Simulation summary

| compound | space group | case | observed | theory | remark | electron effective mass [m_e] |
|---|---|---|---|---|---|---|
| Bi2InSbS6 | R3m | - | - | LDA | - | 0.24 |
| InGa2N3 | Cmc21 | - | - | PBEsol | - | 0.11 |
| monoclinic AlNbO4 | C2/m | -1% uniaxial strain along [001] | - | PBE | - | 1.28 |
| ordered Sn0.25Ge0.25Si0.5O2 | Imm2 | uniaxially strained by +1.5% along [010] | - | r²SCAN | - | 0.32 |
| GaAl2N3 | P3m1 | (0001) plane strained biaxially by +0.5% | - | PBEsol | - | 0.28 |
| ordered Al0.5Ga0.5P0.75As0.25 | Pm | - | - | PBE+D3 | doubtful | 0.30 |
| ordered Hf0.5Zr0.5Se2 | - | two-dimensional (2D) nanosheet, biaxially strained in plane by +1% | - | rSCAN | doubtful | 0.34 |
| TlInS2 | R-3m | - | - | RPBE | - | 0.27 |
| PbAl2B2O7 | R32 | - | - | PBEsol | - | 1.61 |
| InGa2Al3N6 | Cm | at 16 GPa | - | PW91 | - | 0.25 |
| Li2H6SeSO10 | P1 | (010) plane strained biaxially by +0.8% | - | PBEsol | - | 0.90 |
| ordered TlAlS0.5Se1.5 | P3m1 | uniaxially strained by -1.6% along [1-100] | - | PBE+D3(BJ) | - | 0.11 |
| ordered AlAs0.5Sb0.5 | R3m | - | - | r2SCAN+rVV10 | - | 0.13 |
| PbMgS2 | R-3m | - | - | PBEsol | - | 0.29 |
| Al2Ga2SiO8 | C2/m | uniaxially strained by +1.6% along [100] | - | PBEsol | - | 0.38 |
| HfTiN2O | Cm | - | - | PBEsol | doubtful | 1.49 |
| TiS2 | I-42d | - | TiS2 (C6, P-3m1): electron mass = 1.5 m_e (single crystal, 9e+20 carriers per cm³, 298 K, n-type, Ti-rich) | GFN1-xTB (tight binding) | doubtful: it relaxed to a cell whose proportions differ from the given one's by over 8% | 2.65 |
| ZnIn2O4 | Pnma | uniaxially strained by +1.2% along [100] | - | PBEsol | - | 0.22 |
| Ga2PCl | P-6m2 | - | - | r²SCAN | - | 0.83 |
| Mg6N2PSb | P4/mmm | - | - | PBE+D3(BJ) | doubtful | 0.24 |
| ordered Ge1.5Si1.5N4 | Pm | uniaxially strained by -1.5% along [010] | - | PBEsol | - | 0.39 |
| ordered AlP0.5As0.5 | R3m | - | - | WC | - | 0.31 |
| GeSi3 | Pmn21 | +1.5% biaxial strain in the (001) plane | - | GFN1-xTB (tight binding) | doubtful: the gap is so narrow that the bands may be inverted | 0.34 |
| ordered ZnSe0.5Te0.5 | P3m1 | - | - | r²SCAN | - | 0.12 |
| InBN2 | P3m1 | - | - | WC | - | 0.17 |
| Ca2ScVO6 | I4/m | (001) plane strained biaxially by +1% | - | r2SCAN+rVV10 | - | 1.03 |
| La2YAlO6 | C2/m | - | - | r²SCAN | - | 1.17 |
| ordered Si2.5Ge0.5N4 | Pm | (001) biaxial strain, ε_∥ = +1.5%, ε_⊥ = 0 | - | PBE | - | 0.44 |
| CsGaSeTe | Fmmm | - | - | mBJ | - | 0.57 |
| InAl3P4 | P3m1 | +2% biaxial strain in the (11-20) plane | - | PBE | - | 0.42 |
| ordered In0.75Al0.25N | Pm | - | - | PBEsol | - | 0.07 |
| InGaAlAs3 | P3m1 | - | - | r²SCAN | - | 0.06 |